An Er_W center in 2H-tungsten(IV) selenide was studied in DD-RSH-CAM, where its nearest-neighbour Er–Se distance, charge state -3 equals 2.68 Å and its Er displacement from the ideal lattice site, charge state -3 equals 0.01 Å.
Within CCSD(T)//ωB97X-D3(BJ), dissociative electron attachment to gas-phase SnCl2I yielding SnCl2⁻ + I (remark: not checked against measurements) is found to have an Eth (thermochemical, 0 K) of -0.90 eV.
Within rev-vdW-DF2, the reaction Pt(CH3)3Cp(g) + SiH4(g) → PtSi(s) + CpH(g) + 3/2 C2H4(g) + 3 H2(g) (remark: this method missed its lab check, putting depositions too far uphill) is found to have an electronic energy of reaction of -1.31 eV, a reaction Gibbs energy at 200 °C with all gaseous species at partial pressures of 1 bar of -3.64 eV, a reaction Gibbs energy at 300 °C with all gaseous species at partial pressures of 1 bar of -4.05 eV and a reaction Gibbs energy at 400 °C with all gaseous species at partial pressures of 1 bar of -4.47 eV.
A Zr_Mg center in cubic magnesium monoxide (Fm-3m) (charge-state-specific ground-state geometry) was studied in DD-r2SCAN (remark: not checked against measurements), where its relaxation volume in charge state 0 equals 10.7 Å³.
Within PBEsol + Boltzmann transport with a constant relaxation time, orthorhombic Hf2Al3 (Fdd2) (r2SCAN-relaxed structure, c < a < b) (remark: the same calculation in r2SCAN missed its lab check on Hall coefficients for a constant mean free path) is found to have an ordinary RH (B ∥ a, B → 0, 295 K) of 3.55 ×10⁻¹⁰ m³/C, an ordinary low-field Hall coefficient RH for B ∥ b at 295 K (negative for electrons) of 2.91 ×10⁻¹⁰ m³/C, a weak-field ordinary Hall constant at 295 K for a c-axis field (positive if hole-like) of 4.79 ×10⁻¹⁰ m³/C and an ordinary RH at 295 K (low-field limit, directional average, negative if electron-like) of 3.75 ×10⁻¹⁰ m³/C.
Within transition-state theory on r2SCAN on r2SCAN+rVV10 geometries, one H2O molecule in reduced-density amorphous SiO2 (remark: not checked against measurements; the glass is a bond-switching model; uncertain by an order of magnitude or more; a real film may be far more permeable; in some cells what the saddle joins is unconfirmed, or a lower path may be missing, or the top is approximate, as no saddle converged, or one of the path's saddles is unconfirmed, so the barrier may be too low) is found to have a log10 permeability in mol/(m s Pa) at 200 °C (dilute-gas limit, median of 5 cells) of -13.2, a log10 permeability in mol/(m s Pa) at 400 °C (dilute-gas limit, median of 5 cells) of -13.4 and a log10 permeability in mol/(m s Pa) at 900 °C (dilute-gas limit, median of 5 cells) of -13.4.
Within harmonic transition-state theory on r2SCAN+rVV10//rev-vdW-DF2, the surface reaction AlH(CH2CHCH2)_ads → AlH_ads + CH2CHCH2_ads at the Al/Ir-terminated (110) surface of IrAl (remark: the same calculation in rev-vdW-DF2 missed its lab check on barriers) is found to have a log10(k1/s⁻¹), forward step, T = 200 °C of 6.7, a log10(k1/s⁻¹), forward step, T = 300 °C of 7.8, a log10(k1/s⁻¹), forward step, T = 400 °C of 8.5 and a log10(k_rev/s⁻¹) at 300 °C, per site at unit coverages of 6.1.
Within B2GP-PLYP-D3(BJ)//ωB97X-D3(BJ), the gas-phase dissociative ionization e⁻ + Zr(iPr)Cl3 → ZrCl3⁺ + iPr + 2 e⁻ (remark: not checked against measurements) is found to have an Eth (thermochemical, 0 K) of 10.57 eV.
One impact of a neutral 15 eV Ar atom on Si(100)-(2×1), with one F on each dimer atom (incident along the normal, aimed at a point 0.1 Å from the highest Si atom, on a line that passes 0.59 Å from F 1.5 Å above the top and 0.10 Å from Si at the top, slab at 0 K, at the moment of the greatest force on the projectile) was studied in DFT (r2SCAN) (remark: not checked against measurements; one trajectory, not a mean), where its E_pot relative to the resting slab plus the isolated projectile equals 5.20 eV.
a free-standing (112) slab of tetragonal (P42/nmc) ZrO2 with 8 cation layers ((a, b, c) = (3.6, 3.6, 5.2) Å for indexing, bare slab in a (1 × 2) simulation cell) was studied in one-shot HSE06 on r2SCAN+rVV10 orbitals and geometries (remark: not checked against measurements), where its energy of the parent bulk crystal relative to the bulk monoclinic (P21/c) phase equals 96.6 meV per cation.
Within transition-state theory with Eckart tunneling on CCSD(T)//ωB97X-D3(BJ), the ligand redistribution Ga(CH3)3(g) + Si2H6(g) → GaH(CH3)2(g) + CH3SiH2SiH3(g) (remark: not checked against measurements; its basis overbinds saddles with such heavy atoms, so the barrier is probably too low) is found to have a log₁₀[k∞(100 °C)/(cm³ molec⁻¹ s⁻¹)] of -30.8, a log₁₀[k∞(200 °C)/(cm³ molec⁻¹ s⁻¹)] of -27.4, a log₁₀[k∞(300 °C)/(cm³ molec⁻¹ s⁻¹)] of -25.1 and a log₁₀[k∞(400 °C)/(cm³ molec⁻¹ s⁻¹)] of -23.5.
The reaction C4H12NOSi* + H2 → C4H13NOSi + H* at a full inhibitor layer of bis(dimethylamino)dimethylsilane (bound by SiMe2(NMe2)2 + H* → SiC4H12N* + C2H7N; 1.4 per nm²) on Cu2O(100) with 5.6 bridging OH per nm² (a model of copper's native oxide) (1.43 nm² cell, gas at 10 Pa) was studied in transition-state theory on rev-vdW-DF2//r2SCAN+rVV10 (remark: r2SCAN+rVV10 missed its lab check on layers' densities and losses), where its log10 of the net rate per site in s⁻¹ at 150 °C, ignoring competing reactions equals -8.5, its log10 of the net rate per site in s⁻¹ at 250 °C, ignoring competing reactions equals -6.4, its log10 of the net rate per site in s⁻¹ at 350 °C, ignoring competing reactions equals -4.9 and its log10 of the net rate per site in s⁻¹ at 450 °C, ignoring competing reactions equals -3.9.